Computed values

antifluorite Ir2P (1 1 1) surface, slab thickness = 6.5 Å by DFT (LDA) => density of states N(E) averaged over approximately EF ± 0.2 eV 0.568 states/eV per atom